* rhombohedral Bi2Te3 in R-3m, No. 166, interstitial Ni atom: HSE06 (remark: a lower state may be missing; a charge may not be stable; this method missed its lab check on levels) E_ZPL (electron capture, initial charge +2) 0.71 eV, relaxation energy for electron capture in charge state +2 0.15 eV, avg. phonon energy (e⁻ capture at q = +2) 12 meV, lower bound on the Huang–Rhys factor S for electron capture in charge state +2 12.2, configuration-coordinate crossing-point barrier for electron capture by the +2 charge state 0.53 eV, peak emission energy Eem for electron capture at charge +2 (if radiative) 0.56 eV
* rutile TiO2, substitutional Co on the Ti site, charge 0, spin 1/2, about C1 symmetry, nucleus: O with 3 Ti at 1.94 to 1.96 Å, 4.05 Å from the atom with the most spin: DD-PBE0 on HSE06 geometries (remark: a lower, rearranged state exists) ¹⁷O isotropic hyperfine coupling constant -0.43 MHz, anisotropic part b of the ¹⁷O hyperfine interaction (A∥ = a_iso + 2b) -0.82 MHz, oxygen-17 quadrupole coupling constant (QCC) 1.50 MHz, Voronoi atomic spin population ρ 0.004 electrons
* InSb (F-43m) with Se on 6.25% of the Sb sites (9.0×10²⁰ cm⁻³), periodic array of neutral dopants, at the undoped r2SCAN+rVV10 lattice, no spin-orbit coupling: HSE06 on r²SCAN geometries (remark: not checked against measurements; the Fermi level is uncertain; the sampled k-points may miss some valleys) Fermi energy measured from the bottom of the conduction band 1.198 eV
* InP in F-43m, No. 216, ordered alloy with Bi on 1 of 8 P sites, charge-neutral In8P7Bi cell with F-43m symmetry, under [111] uniaxial tensile stress, remaining stresses zero: r²SCAN true stress in tension at 1% strain 1.00 GPa, true stress in tension at 2.5% strain 2.47 GPa, true stress in tension at 5% strain 4.82 GPa, true stress in tension at 7.5% strain 6.97 GPa, true stress in tension at 10% strain 8.77 GPa, true stress in tension at 12.5% strain 10.0 GPa
* non-crystalline In-Ga oxide of metal composition In:Ga = 2:1, In atom (bonded to 6 O; 3.70 Å from the defect) at an O vacancy with one H 4.4 Å away (charge +1; as H on metal; the missing O was bonded to 1 In and 2 Ga; the metals nearest to the vacant site are Ga at 2.1 Å, Ga at 2.5 Å, In at 2.7 Å, In at 3.1 Å and Ga at 3.2 Å): r²SCAN (remark: such values missed their lab check, which had only other elements; a learned potential made the glass) C_Q (e²qQ/h) of ¹¹⁵In -124 MHz, asymmetry parameter η of the electric field gradient tensor 0.81
* WN in Pm-3m, He trapped at a vacancy of N: r²SCAN (remark: not checked against measurements; a site further from the vacancy may bind it more) log10 of the vacancy concentration per host atom required to trap 50% of the He at 100 °C -1.9, log10 of the vacancy concentration per host atom required to trap 50% of the He at 400 °C -1.6, log10 of the vacancy concentration per host atom required to trap 50% of the He at 800 °C -1.4
* InAl3As4 in P-43m, Ir on In's site, an ordered alloy: HSE06 nearest-neighbour distance dNN of Ir (neighbour: As), charge -1 2.44 Å, Ir displacement from the ideal lattice site, charge state -1 0.00 Å, nearest-neighbour distance dNN of Ir (neighbour: As), charge -3 2.42 Å, Ir displacement from the ideal lattice site, charge state -3 0.49 Å
* a-In–Ga–Zn–O with cation ratio In:Ga:Zn = 4:1:1, O atom (bonded to 3 In; 2.82 Å from the defect) at interstitial H (charge -1; as a hydroxyl; nearest metals In at 2.5 Å, In at 2.5 Å, Zn at 2.5 Å, In at 2.8 Å and In at 3.0 Å): LAK on r²SCAN geometries (remark: such values missed their lab check; a learned potential made the glass; metals trap two of the electrons, and in HSE06 such forms are almost never as stable as charge +1; includes a lasting rearrangement of the glass) C_Q(¹⁷O) 5.01 MHz